Simulation summary

PBEsol predicts that a zinc substitutional on gallium in InGaO₃ in R3c, no. 161 (Zn doping level: 12.5%) has a M_tot per cell of 1 Bohr magnetons and a max. atomic spin moment m_s of 0.094 Bohr magnetons.
r²SCAN+rVV10 gives La substituting for Hf in Na2ZnHfO4 in C2/m (16.7% La) (remark: doubtful) a M_tot per cell of 0.333 Bohr magnetons and a max. atomic spin moment m_s of 0.038 Bohr magnetons.
r2SCAN gives a lead substitutional on iron in rhombohedral BiFeO₃ (substituted fraction x = 1/6) a M_tot per cell of 4 Bohr magnetons and a max. atomic spin moment m_s of 3.968 Bohr magnetons.
LDA gives a neutral H interstitial in LiF in I4/mmm (under +0.5% of biaxial strain in the (001) plane, 32-atom cell) a M_tot per cell of 1 Bohr magnetons and a max. atomic spin moment m_s of 0.377 Bohr magnetons.
PBEsol gives a neutral N vacancy (next to 6 Ho) in Ho3ScN4 in Pm-3m (32-atom cell) (remark: not the ground state; doubtful: the cells may be in different spin or electronic states, so their differences needn't come from the stated change) a M_tot per cell of 47.66 Bohr magnetons and a max. atomic spin moment m_s of 3.829 Bohr magnetons.
PBE predicts that a nitrogen substitutional on oxygen in LiAlO₂ in P4₁2₁2, no. 92 (N doping level: 6.25%) has a M_tot per cell of 1 Bohr magnetons and a max. atomic spin moment m_s of 0.558 Bohr magnetons.
LDA predicts that a nickel substitutional on zinc in MgCdZnO₃ in Cm, no. 8 (substituted fraction x = 1/6) has a M_tot per cell of 2.076 Bohr magnetons and a max. atomic spin moment m_s of 1.577 Bohr magnetons.
LDA predicts that an arsenic substitutional on selenium (site 4 of 5) in Hf₃SSe₅ in P3m1, no. 156 (As doping level: 20%) (remark: doubtful) has a M_tot per cell of 0.045 Bohr magnetons and a max. atomic spin moment m_s of 0.021 Bohr magnetons.
PBEsol predicts that a neutral oxygen vacancy defect (next to 3 Al and 1 Cu) in MgCuAl₄O₈ in F4̄3m, no. 216 (28-atom host supercell) (remark: doubtful) has a M_tot per cell of 0.001 Bohr magnetons.
LDA gives a neutral Bi vacancy in KBiS2 in R-3m (28-atom cell) (remark: doubtful: the moment doesn't fit the electron count, so bands are partly filled on this k-mesh) a M_tot per cell of 1.74 Bohr magnetons and a max. atomic spin moment m_s of 0.133 Bohr magnetons.
r2SCAN gives Fe substituting for Pt in SnPtSe4 in Imma (1 in 4) a M_tot per cell of 1.996 Bohr magnetons and a max. atomic spin moment m_s of 2.189 Bohr magnetons.
LDA gives a neutral yttrium vacancy defect (site 1 of 4) in GaY₂N₃ in P3m1, no. 156 (36-atom host supercell) (remark: doubtful) a M_tot per cell of 0.000 Bohr magnetons and a max. atomic spin moment m_s of 0.000 Bohr magnetons.
PBEsol gives Al substituting for Zn in MgZnTe2 in R3m (1 in 7) (remark: doubtful: the moment doesn't fit the electron count, so bands are partly filled on this k-mesh) a M_tot per cell of 0.554 Bohr magnetons and a max. atomic spin moment m_s of 0.065 Bohr magnetons.
PBE gives a neutral gallium vacancy defect in ordered In₀.₅Ga₀.₅AlO₃ in R3, no. 146 (40-atom host supercell) a M_tot per cell of 2.998 Bohr magnetons and a max. atomic spin moment m_s of 0.368 Bohr magnetons.
PBE gives the neutral oxygen self-interstitial in monoclinic NaOH (24-atom host supercell) a M_tot per cell of 2 Bohr magnetons and a max. atomic spin moment m_s of 0.905 Bohr magnetons.
LDA gives a neutral N vacancy (next to 3 Al and 3 Ga) in GaAl2N3 in P-3m1 (24-atom cell) (remark: doubtful) a M_tot per cell of 0.132 Bohr magnetons and a max. atomic spin moment m_s of 0.011 Bohr magnetons.
HSEsol predicts that a gallium substitutional on cadmium in ordered Cd₀.₅Mg₀.₅S in P3m1, no. 156 (substituted fraction x = 1/9) (remark: doubtful) has a M_tot per cell of 1 Bohr magnetons.
r2SCAN gives a neutral Sc vacancy (site 1 of 2) in Sc3InN4 in I4/mmm (32-atom cell) (remark: doubtful: the moment doesn't fit the electron count, so bands are partly filled on this k-mesh) a M_tot per cell of 2.222 Bohr magnetons and a max. atomic spin moment m_s of 0.237 Bohr magnetons.
r2SCAN gives a neutral phosphorus vacancy defect (site 2 of 5) in Ga₆P₅As in P3m1, no. 156 (36-atom host supercell) (remark: doubtful) a M_tot per cell of 0.250 Bohr magnetons and a max. atomic spin moment m_s of 0.022 Bohr magnetons.
RPBE predicts that neutral gallium on the tellurium site in a sheet of GaTe (36-atom host supercell) (remark: doubtful) has a M_tot per cell of 1 Bohr magnetons.
PBEsol predicts that an aluminum substitutional on cadmium in CdCr₂S₄ in I4₁/amd, no. 141 (substituted fraction x = 1/4) (remark: doubtful: the moment doesn't fit the electron count, so bands are partly filled on this k-mesh) has a M_tot per cell of 23.39 Bohr magnetons and a max. atomic spin moment m_s of 2.673 Bohr magnetons.
PBEsol gives a neutral nitrogen vacancy defect (next to 2 Si) in Hf₃Si₃N₈ in R3, no. 146 (28-atom host supercell) a M_tot per cell of 1 Bohr magnetons and a max. atomic spin moment m_s of 0.220 Bohr magnetons.
PBEsol predicts that the neutral nitrogen self-interstitial in ScGaAlN₃ in P3m1, no. 156 (36-atom host supercell) has a M_tot per cell of 1 Bohr magnetons and a max. atomic spin moment m_s of 0.209 Bohr magnetons.
LDA predicts that an antimony substitutional on sulfur (site 1 of 4) in ZrSn₃S₄Se₄ in P3m1, no. 156 (substituted fraction x = 1/12) (remark: doubtful: the moment doesn't fit the electron count, so bands are partly filled on this k-mesh) has a M_tot per cell of 0.692 Bohr magnetons and a max. atomic spin moment m_s of 0.183 Bohr magnetons.